Compound & System & Method & Remark & Result \\
\hline
the aqueous cleavage of the In-As bond of In(OH)2(H2O)-AsH2 (a cluster model of InAs) by HF & 4 further explicit waters, etchant at 1 mol/L, a path on which the metal first binds the new group & LC-ωPBE-D3(BJ)/SMD//B3LYP-D4 & this method missed its lab check; includes the metal's uptake of water; the metal may hold too few waters & G$_{rel}$ of the reactant complex (RC) at 25 °C, with the infinitely separated reactants set to zero -22.4 kJ mol⁻¹; Gibbs energy change at 25 °C from the separated reactants to the first intermediate (bond uncleaved, metal bearing a new group other than water) 4.4 kJ mol⁻¹; ΔG(TS2, 3 H transfers) vs. separated reactants at 25 °C 49.7 kJ mol⁻¹; Gibbs free energy of the second intermediate (bond intact, new non-water ligand on the metal) relative to the separated reactants at 25 °C -1.1 kJ mol⁻¹; TS3 free energy vs. free reactants (In-As bond rupture, 25 °C) 12.1 kJ mol⁻¹; ΔG(separated reactants → product complex) at 25 °C 4.3 kJ mol⁻¹ \\
the aqueous cleavage of the In-O bond of In(OH)2(H2O)-OSi(OH)3 (a cluster model of a silicate of In) by H2O2 (keeping its O-O bond) & 3 further explicit waters, etchant at 1 mol/L, a path on which the metal first binds the new group & r2SCAN-D4/SMD//B3LYP-D4 & this method missed its lab check; includes the metal's uptake of water; the metal may hold too few waters; forms with a further bridge, which can be much lower, were left out & G$_{rel}$ of the reactant complex (RC) at 25 °C, with the infinitely separated reactants set to zero -49.9 kJ mol⁻¹; activation free energy from the separated reactants to the first transition state (In–O bond formation) at 25 °C -22.9 kJ mol⁻¹; Gibbs energy change at 25 °C from the separated reactants to the first intermediate (bond uncleaved, metal bearing a new group other than water) -30.3 kJ mol⁻¹; ΔG(TS2, 2 H transfers) vs. separated reactants at 25 °C -35.6 kJ mol⁻¹; Gibbs free energy of the second intermediate (bond intact, new non-water ligand on the metal) relative to the separated reactants at 25 °C -43.3 kJ mol⁻¹; ΔG(TS3, 2 H transfers) vs. separated reactants at 25 °C -26.0 kJ mol⁻¹ \\
the aqueous cleavage of the Si-O bond of SiF3-OSi(OH)3 (a cluster model of SiO2) by water (helped by F⁻) & 3 further explicit waters, etchant at 1 mol/L, associative path & PBE0-D3(BJ)/SMD//B3LYP-D4 & this method missed its lab check & G$_{rel}$ of the reactant complex (RC) at 25 °C, with the infinitely separated reactants set to zero -1.0 kJ mol⁻¹; relative Gibbs energy of intermediate 1 (adduct, 25 °C, separated reactants = 0) -29.4 kJ mol⁻¹; Gibbs energy of the Si–O bond-forming transition state (TS2) at 25 °C measured from the reactants at infinite separation 6.9 kJ mol⁻¹; free energy of intermediate 2 (an adduct) with respect to the isolated reactants at 25 °C -0.9 kJ mol⁻¹; ΔG(separated reactants → H-transfer TS3) at 25 °C 15.2 kJ mol⁻¹; free energy of adduct intermediate IM3 with respect to the isolated reactants at 25 °C 16.1 kJ mol⁻¹ \\
aqueous-phase hydrolysis of the Zr-O linkage by H$_{3}$O⁺ in the Zr(OH)$_{3}$-OZr(OH)$_{3}$ cluster representing ZrO$_{2}$ & no added explicit waters, c(etchant) = 1 mol dm⁻³, via hydrolysis & r2SCAN-D4/SMD//B3LYP-D4 & this method missed its lab check; includes the metal's uptake of water; the metal may hold too few waters; with so few waters the separated reactants lie too high, so the etchant seems too reactive; forms with a further bridge, which can be much lower, were left out & G$_{rel}$ of the reactant complex (RC) at 25 °C, with the infinitely separated reactants set to zero -89.0 kJ mol⁻¹; transition-state Gibbs energy with respect to the separated reactants (Zr–O scission, 25 °C) -30.6 kJ mol⁻¹; ΔG(separated reactants → product complex) at 25 °C -33.8 kJ mol⁻¹ \\
cleavage of the In–O bond by HF in water for the In(OH)F(H$_{2}$O)-OIn(OH)$_{2}$(H$_{2}$O) cluster model of In$_{2}$O$_{3}$ & 3 extra explicit H2O, [etchant] = 1 M, incoming ligand coordinates to the metal first & LC-ωPBE-D3(BJ)/SMD//B3LYP-D4 & this method missed its lab check; includes the metal's uptake of water; the metal may hold too few waters; forms with a further bridge, which can be much lower, were left out & G$_{rel}$ of the reactant complex (RC) at 25 °C, with the infinitely separated reactants set to zero -75.4 kJ mol⁻¹; activation free energy from the separated reactants to the first transition state (In–F bond formation) at 25 °C -34.3 kJ mol⁻¹; ΔG(separated reactants → product complex) at 25 °C -61.9 kJ mol⁻¹ \\
cleavage of the Cd–S bond by HF in water for the Cd(OH)(H$_{2}$O)$_{2}$-SH cluster model of CdS & 3 extra explicit H2O, [etchant] = 1 M, incoming ligand coordinates to the metal first & LC-ωPBE-D3(BJ)/SMD//B3LYP-D4 & this method missed its lab check; includes the metal's uptake of water; the metal may hold too few waters & G$_{rel}$ of the reactant complex (RC) at 25 °C, with the infinitely separated reactants set to zero -36.7 kJ mol⁻¹; activation free energy from the separated reactants to the first transition state (Cd–F bond formation) at 25 °C -24.6 kJ mol⁻¹; relative free energy of the pre-cleavage intermediate carrying a new non-aqua ligand on the metal (25 °C, sum of isolated reactants set to zero) -35.7 kJ mol⁻¹; G(TS2) − G(separated reactants) for the Cd–S bond-breaking step at 25 °C 27.1 kJ mol⁻¹; ΔG(separated reactants → product complex) at 25 °C 16.8 kJ mol⁻¹ \\
aqueous oxidation of the Ge-H bond of Ge(GeH3)3-H (a cluster model of germanium) by H2O2 with F⁻ & +3 explicit H2O, [preassociated etchant] = 1 M, one-step oxidation & ωB97M-V/SMD//B3LYP-D4 & this method missed its lab check & G$_{rel}$ of the reactant complex (RC) at 25 °C, with the infinitely separated reactants set to zero 17.5 kJ mol⁻¹; ΔG(separated reactants → product complex) at 25 °C -330.7 kJ mol⁻¹ \\
aqueous Si-Si cleavage reaction between HF and the SiH$_{2}$(SiH$_{3}$)-SiH$_{3}$ cluster model of silicon & extra explicit H2O: 4, etchant: 1 mol/L, pathway: direct, no adduct & ωB97M-V/SMD//B3LYP-D4 & this method missed its lab check & G$_{rel}$ of the reactant complex (RC) at 25 °C, with the infinitely separated reactants set to zero 30.6 kJ mol⁻¹; activation free energy with respect to the isolated reactants at 25 °C (Si–Si scission with Si–F formation and 3 H transfers) 107.2 kJ mol⁻¹; ΔG(separated reactants → product complex) at 25 °C -47.4 kJ mol⁻¹ \\
Si–H bond breaking in the silicon cluster model Si(SiH$_{3}$)F$_{2}$–H by neutral HF and the H$_{3}$O⁺ cation in aqueous solution & 3 additional explicit water molecules, 1 M preassociated etchant, associative pathway & ωB97M-V/SMD//B3LYP-D4 & this method missed its lab check & G$_{rel}$ of the reactant complex (RC) at 25 °C, with the infinitely separated reactants set to zero 31.0 kJ mol⁻¹; ΔG(separated reactants → intermediate adduct) at 25 °C 35.4 kJ mol⁻¹; G(TS2) − G(separated reactants) for the Si–H bond-breaking and H-transfer step at 25 °C 66.7 kJ mol⁻¹; ΔG(separated reactants → product complex) at 25 °C -81.9 kJ mol⁻¹ \\
Si–H bond oxidation in Si(OH)$_{3}$-H by aqueous ClO⁻ & reactants plus 3 explicit H2O, etchant conc. 1 M, multistep oxidative route & ωB97M-V/C-PCM//B3LYP-D4 & this method missed its lab check & G$_{rel}$ of the reactant complex (RC) at 25 °C, with the infinitely separated reactants set to zero 1.7 kJ mol⁻¹; activation free energy from the separated reactants to the first transition state (Si–O bond formation) at 25 °C 32.6 kJ mol⁻¹; ΔG(separated reactants → intermediate adduct) at 25 °C 26.0 kJ mol⁻¹; ΔG of TS2 relative to the separated reactants (H–O formation, Si–H and O–Cl cleavage, 25 °C) 67.7 kJ mol⁻¹; ΔG(separated reactants → product complex) at 25 °C -431.9 kJ mol⁻¹ \\
the aqueous cleavage of the Si-O bond of SiF3-OSi(OH)3 (a cluster model of SiO2) by water (helped by acetic acid) & 3 further explicit waters, etchant at 1 mol/L, associative path & ωB97M-V/SMD//B3LYP-D4 & this method missed its lab check & G$_{rel}$ of the reactant complex (RC) at 25 °C, with the infinitely separated reactants set to zero 9.4 kJ mol⁻¹; activation free energy from the separated reactants to the first transition state (Si–O bond formation) at 25 °C 14.0 kJ mol⁻¹; relative Gibbs energy of intermediate 1 (adduct, 25 °C, separated reactants = 0) 3.1 kJ mol⁻¹; Gibbs energy of the Si–O bond-forming transition state (TS2) at 25 °C measured from the reactants at infinite separation 25.6 kJ mol⁻¹; free energy of intermediate 2 (an adduct) with respect to the isolated reactants at 25 °C 4.0 kJ mol⁻¹; free energy of adduct intermediate IM3 with respect to the isolated reactants at 25 °C 22.0 kJ mol⁻¹ \\
Ga-O bond breaking by HF$_{2}$⁻(aq) in Ga$_{2}$O$_{3}$ modeled as a GaCl$_{2}$(H$_{2}$O)-OGa(OH)$_{2}$(H$_{2}$O) cluster & 3 extra explicit H2O, [etchant] = 1 M, incoming ligand coordinates to the metal first & ωB97M-V/SMD//B3LYP-D4 & this method missed its lab check; includes the metal's uptake of water; the metal may hold too few waters; forms with a further bridge, which can be much lower, were left out & G$_{rel}$ of the reactant complex (RC) at 25 °C, with the infinitely separated reactants set to zero -2.2 kJ mol⁻¹; activation free energy from the separated reactants to the first transition state (Ga–F bond formation) at 25 °C 8.5 kJ mol⁻¹; Gibbs energy change at 25 °C from the separated reactants to the first intermediate (bond uncleaved, metal bearing a new group other than water) -26.8 kJ mol⁻¹; free energy of the second transition state (Ga–F bond formation and hydrogen transfer) with respect to the isolated reactants at 25 °C -5.1 kJ mol⁻¹; Gibbs free energy of the second intermediate (bond intact, new non-water ligand on the metal) relative to the separated reactants at 25 °C -36.4 kJ mol⁻¹; TS3 free energy vs. free reactants (Ga-O bond rupture, 25 °C) -6.9 kJ mol⁻¹ \\
attack of aqueous F⁻, accompanied by NH$_{4}$⁺, on SiO$_{2}$ (modeled by the Si(OH)F$_{2}$-OSi(OH)$_{3}$ cluster) with rupture of the Si–O bond & 3 additional explicit water molecules, 1 M preassociated etchant, associative pathway & LC-ωPBE-D3(BJ)/SMD//B3LYP-D4 & this method missed its lab check & G$_{rel}$ of the reactant complex (RC) at 25 °C, with the infinitely separated reactants set to zero -2.4 kJ mol⁻¹; activation free energy from the separated reactants to the first transition state (Si–F bond formation) at 25 °C 21.1 kJ mol⁻¹; relative Gibbs energy of intermediate 1 (adduct, 25 °C, separated reactants = 0) -22.0 kJ mol⁻¹; Gibbs energy of the Si–O bond-forming transition state (TS2) at 25 °C measured from the reactants at infinite separation 18.6 kJ mol⁻¹; free energy of intermediate 2 (an adduct) with respect to the isolated reactants at 25 °C 7.9 kJ mol⁻¹; ΔG(TS3, 3 H transfers) vs. separated reactants at 25 °C 38.7 kJ mol⁻¹ \\
Si-Si oxidation by ClO⁻(aq) at SiHF-Si (edge of H-passivated Si10 cage, Si(100) cluster model) & reactants plus 3 explicit H2O, etchant conc. 1 M, multistep oxidative route & ωB97M-V/SMD//B3LYP-D4 & this method missed its lab check & G$_{rel}$ of the reactant complex (RC) at 25 °C, with the infinitely separated reactants set to zero 27.0 kJ mol⁻¹; activation free energy from the separated reactants to the first transition state (Si–O bond formation) at 25 °C 36.7 kJ mol⁻¹; ΔG(separated reactants → intermediate adduct) at 25 °C -10.3 kJ mol⁻¹; Gibbs energy of the second transition state relative to the separated reactants (Si-O forms, Si-Si breaks and O-Cl breaks, 25 °C) 21.3 kJ/mol; ΔG(separated reactants → product complex) at 25 °C -464.5 kJ mol⁻¹ \\
cleavage of the Si–O bond by HF in water for the SiH$_{2}$(GeH$_{3}$)-OH cluster model of SiGe & extra explicit waters: 3, etchant: 1 M, mechanism: associative & r2SCAN-D4/SMD//B3LYP-D4 & this method missed its lab check & G$_{rel}$ of the reactant complex (RC) at 25 °C, with the infinitely separated reactants set to zero 18.0 kJ mol⁻¹; relative Gibbs energy of intermediate 1 (adduct, 25 °C, separated reactants = 0) 50.0 kJ mol⁻¹; free energy of intermediate 2 (an adduct) with respect to the isolated reactants at 25 °C 13.3 kJ mol⁻¹; ΔG(separated reactants → product complex) at 25 °C 14.0 kJ mol⁻¹ \\
NH$_{3}$-assisted hydrolysis of the Si–Ge bond in the SiGe cluster model SiH(GeH$_{3}$)$_{2}$-GeH$_{3}$ in aqueous solution & extra explicit H2O: 3, etchant: 1 mol/L, pathway: direct, no adduct & LC-ωPBE-D3(BJ)/SMD//B3LYP-D4 & this method missed its lab check & G$_{rel}$ of the reactant complex (RC) at 25 °C, with the infinitely separated reactants set to zero 27.2 kJ mol⁻¹; free energy of activation for the first step (Si–O bond formation with Si–Ge bond scission and H transfer) measured from the separated reactants at 25 °C 83.2 kJ mol⁻¹; G(intermediate) − G(separated reactants) at 25 °C (bond broken, new group on the center) 73.3 kJ mol⁻¹; Gibbs energy ΔG of transition state 2 (transfer of hydrogen) relative to the infinitely separated reactants at 25 °C 78.7 kJ mol⁻¹; ΔG(separated reactants → product complex) at 25 °C -18.8 kJ mol⁻¹ \\
Si-N cleavage reaction in silicon nitride wet etching by aqueous HF$_{2}$⁻ (model cluster SiF$_{3}$-NHSiH$_{3}$) & extra explicit waters: 6, etchant: 1 M, mechanism: associative & ωB97M-V/SMD//B3LYP-D4 & this method missed its lab check & G$_{rel}$ of the reactant complex (RC) at 25 °C, with the infinitely separated reactants set to zero 33.3 kJ mol⁻¹; relative Gibbs energy of intermediate 1 (adduct, 25 °C, separated reactants = 0) 7.4 kJ mol⁻¹; ΔG(TS2, 4 H transfers) vs. separated reactants at 25 °C 12.7 kJ mol⁻¹; free energy of intermediate 2 (an adduct) with respect to the isolated reactants at 25 °C 6.5 kJ mol⁻¹; ΔG(TS3, 2 H transfers) vs. separated reactants at 25 °C 11.6 kJ mol⁻¹; free energy of adduct intermediate IM3 with respect to the isolated reactants at 25 °C -4.8 kJ mol⁻¹ \\
NH$_{3}$-assisted hydrolysis of the Si-O bond of Si(OH)$_{3}$-OH in aqueous solution & extra explicit waters: 3, etchant: 1 M, mechanism: associative & PBE0-D3(BJ)/SMD//B3LYP-D4 & this method missed its lab check & G$_{rel}$ of the reactant complex (RC) at 25 °C, with the infinitely separated reactants set to zero 12.7 kJ mol⁻¹; activation free energy from the separated reactants to the first transition state (Si–O bond formation) at 25 °C 61.5 kJ mol⁻¹; relative Gibbs energy of intermediate 1 (adduct, 25 °C, separated reactants = 0) 52.4 kJ mol⁻¹; free energy of intermediate 2 (an adduct) with respect to the isolated reactants at 25 °C 43.4 kJ mol⁻¹; free energy of adduct intermediate IM3 with respect to the isolated reactants at 25 °C 52.6 kJ mol⁻¹; ΔG(TS4) vs. separated reactants (Si–O cleavage, 25 °C) 64.4 kJ mol⁻¹ \\
the aqueous cleavage of the Si-O bond of Si(OH)3-OSn(OH)3 (a cluster model of a silicate of Sn) by water (helped by H3PO4) & 3 further explicit waters, etchant at 1 mol/L, associative path & PBE0-D3(BJ)/SMD//B3LYP-D4 & this method missed its lab check; includes the metal's uptake of water; the metal may hold too few waters; forms with a further bridge, which can be much lower, were left out & G$_{rel}$ of the reactant complex (RC) at 25 °C, with the infinitely separated reactants set to zero -48.1 kJ mol⁻¹; relative Gibbs energy of intermediate 1 (adduct, 25 °C, separated reactants = 0) 12.4 kJ mol⁻¹ \\
cleavage of Si-O in Si(CH$_{2}$CH$_{2}$CF$_{3}$)(OH)$_{2}$-OSiH$_{3}$ by HF in water, Si(CH$_{2}$CH$_{2}$CF$_{3}$)(OH)$_{2}$-OSiH$_{3}$ being a cluster model of either a low-k film or a silane monolayer & extra explicit waters: 3, etchant: 1 M, mechanism: associative & r2SCAN-D4/SMD//B3LYP-D4 & this method missed its lab check & G$_{rel}$ of the reactant complex (RC) at 25 °C, with the infinitely separated reactants set to zero 14.4 kJ mol⁻¹; activation free energy ΔG‡ from the isolated reactants to TS1 at 25 °C (H transfer with formation of the Si-F bond) 56.7 kJ mol⁻¹; relative Gibbs energy of intermediate 1 (adduct, 25 °C, separated reactants = 0) 51.3 kJ mol⁻¹; free energy of intermediate 2 (an adduct) with respect to the isolated reactants at 25 °C 50.0 kJ mol⁻¹; ΔG(separated reactants → product complex) at 25 °C 9.7 kJ mol⁻¹ \\
the aqueous cleavage of the Si-O bond of Si(OH)2-O in the ring Si(OH)2O(SiH2O) (a cluster model of strained SiO2) by F⁻ with NH4⁺ & 3 further explicit waters, etchant at 1 mol/L, its parts already together, associative path & PBE0-D3(BJ)/SMD//B3LYP-D4 & this method missed its lab check & G$_{rel}$ of the reactant complex (RC) at 25 °C, with the infinitely separated reactants set to zero 2.4 kJ mol⁻¹; activation free energy from the separated reactants to the first transition state (Si–F bond formation) at 25 °C 22.5 kJ mol⁻¹; ΔG(separated reactants → intermediate adduct) at 25 °C -30.8 kJ mol⁻¹; G(TS2) − G(separated reactants) for the Si–O bond-breaking step at 25 °C -25.9 kJ mol⁻¹; ΔG(separated reactants → product complex) at 25 °C -81.4 kJ mol⁻¹ \\
aqueous silicon–silicon bond oxidation in the Si(OH)$_{3}$–SiH(SiH$_{3}$)$_{2}$ cluster model of Si with peracetic acid as the oxidizer & reactants plus 3 explicit H2O, etchant conc. 1 M, multistep oxidative route & ωB97M-V/C-PCM//B3LYP-D4 & this method missed its lab check & G$_{rel}$ of the reactant complex (RC) at 25 °C, with the infinitely separated reactants set to zero 20.3 kJ mol⁻¹; activation free energy ΔG‡ from the isolated reactants to TS1 at 25 °C (H transfer with formation of the Si-O bond) 72.9 kJ mol⁻¹; relative Gibbs energy of intermediate 1 (adduct, 25 °C, separated reactants = 0) 63.9 kJ mol⁻¹; free energy of intermediate 2 (an adduct) with respect to the isolated reactants at 25 °C 48.2 kJ mol⁻¹; relative free energy of the third TS with respect to the separated reactants, Si-O forms, Si-Si breaks, O-O breaks and H transfers, 25 °C 76.3 kJ mol⁻¹; ΔG(separated reactants → product complex) at 25 °C -518.4 kJ mol⁻¹ \\
Al–O bond cleavage by HBr in the aluminum silicate cluster model Al(OH)$_{2}$(H$_{2}$O)-OSi(OH)$_{3}$ in aqueous solution & microsolvated by 3 additional H2O, c(preassociated etchant) = 1 mol/L, entering ligand first adds to the metal center & ωB97M-V/SMD//B3LYP-D4 & this method missed its lab check; includes the metal's uptake of water; the metal may hold too few waters; forms with a further bridge, which can be much lower, were left out & G$_{rel}$ of the reactant complex (RC) at 25 °C, with the infinitely separated reactants set to zero -41.5 kJ mol⁻¹ \\
aqueous-phase H$_{2}$O$_{2}$ oxidation of the SiF$_{3}$-SiH$_{2}$OH cluster model of Si at its Si-Si bond & reactants plus 3 explicit H2O, etchant conc. 1 M, multistep oxidative route & DLPNO-CCSD(T)/CBS//B3LYP-D4 plus ωB97M-V/SMD solvation & this method missed its lab check & G$_{rel}$ of the reactant complex (RC) at 25 °C, with the infinitely separated reactants set to zero 24.9 kJ mol⁻¹; activation free energy from the separated reactants to the first transition state (Si–O bond formation) at 25 °C 40.0 kJ mol⁻¹; relative Gibbs energy of intermediate 1 (adduct, 25 °C, separated reactants = 0) 38.8 kJ mol⁻¹; free energy of intermediate 2 (an adduct) with respect to the isolated reactants at 25 °C 36.3 kJ mol⁻¹; Gibbs energy of the third transition state relative to the separated reactants (2 Si-O bonds form, Si-Si breaks, O-O breaks and H transfer, 25 °C) 51.8 kJ/mol; ΔG(separated reactants → product complex) at 25 °C -562.3 kJ mol⁻¹ \\